GGA-PBE predicts that Fe2Ni2N (P4/mmm) (+2.4% biaxial strain in the (001) plane) has a strain component in the direction normal to (001) of -1.541 %.
r²SCAN predicts that SnPbSi2Ge4 (I-4) (+2% equibiaxial strain in (001)) has a strain component in the direction normal to (001) of -1.605 %.
GGA-PBE gives Sr3HfTi2O9 (P4/mmm) (-1% equibiaxial strain in (001)) a strain component in the direction normal to (001) of 0.548 %.
GGA-PBE predicts that Mn3Co2Ni (P4/mmm) (+0.8% biaxial strain in the (001) plane) has a strain component in the direction normal to (001) of -0.779 %.
GGA-PBEsol gives BaPbNb2O6 (P4mm) (+1% biaxial strain in the (001) plane) a strain component in the direction normal to (001) of -0.496 %.
GGA-PBE gives tetragonal tungsten silicide (+1% equibiaxial strain in (001)) a strain component in the direction normal to (001) of -0.332 %.
GGA-PBE gives Ca3Cu2O4Cl2 (I4/mmm) (-1% biaxial strain in the (001) plane) a strain component in the direction normal to (001) of 2.248 %.
GGA-PBEsol gives MnZnTe2 (P-4m2) (-1.5% equibiaxial strain in (001)) a strain component in the direction normal to (001) of 1.847 %.